DFT results

compound	space group	theory	ΔEf [eV atom⁻¹]
As1 Ir1 Te1	P213	r2SCAN+rVV10	-0.52
sodium hexachlorotitanate	P-3m1	r2SCAN+rVV10	-1.98